Computed values

Within a mean-field microkinetic model on RPBE//rev-vdW-DF2 (worse than guessing on published processes), the Rh(η4-C4H6)Cp/purge/H$_{2}$O/purge sequence for thermal ALD of Rh on Rh(211) (doses: 10 Pa for 2 s then 100 Pa for 10 s, with 5 s purges) (remark: this model missed its lab check; every site acts as a step edge in the model; the precursor already loosens a ligand as it lands; the model has no sink for the precursor's carbon, so any that stays limits growth; no growth of Rh, with solid C favoured; that may be false, as this functional puts deposition too far uphill; not yet steady) is found to have a net Rh loading per cycle at T = 200 °C of 0.00 atoms/nm².

RhSi growth on the Si-terminated (011) surface of MnP-type RhSi (lattice parameters b < a < c) by thermal ALD with [RhCl(CO)$_{2}$]2 first and SiH$_{2}$Cl$_{2}$ second (doses: 10 Pa for 2 s then 100 Pa for 10 s, with 5 s purges) was studied in a mean-field microkinetic model on r²SCAN+rVV10//rev-vdW-DF2 (worse than guessing on published processes) (remark: this model missed its lab check; growth from the precursor alone may be false; the model has no sink for the precursor's carbon, so any that stays limits growth; some by-products' volatility is assumed; saturation is unsure, as dense layers rebuild the surface; self-limited growth; the amount may depend on the film's assumed reach), where its net Rh loading per cycle at T = 300 °C equals 10 atoms/nm², its net Si loading per cycle at T = 300 °C equals 10 atoms/nm², its net Rh loading per cycle at T = 400 °C equals 16 atoms/nm² and its net Si loading per cycle at T = 400 °C equals 18 atoms/nm².